Calculated properties

| formula | system | theory | remark | initial-state zinc 1s core-electron binding energy minus its mean value in the film without defects [eV] | initial-state Zn 1s core-level binding energy shift relative to the same atom in the defect-free structure [eV] |
|---|---|---|---|---|---|
| InGaZnO<sub>4</sub> quenched into the amorphous state at 270 K ps⁻¹ | Zn atom (bonded to 4 O; 3.61 Å from the defect) at an O vacancy (charge +2; the missing O was bonded to 1 In and 2 Ga; nearest metals Ga at 1.6 Å, Ga at 2.1 Å, In at 2.3 Å, In at 3.3 Å and Zn at 3.6 Å) | DFT-r2SCAN | not checked against measurements; a learned potential made the glass; includes a lasting rearrangement of the glass; without the cell's charged background, about 0.2 eV higher per unit of positive charge; with the core hole its sign may differ | 0.15 | 0.53 |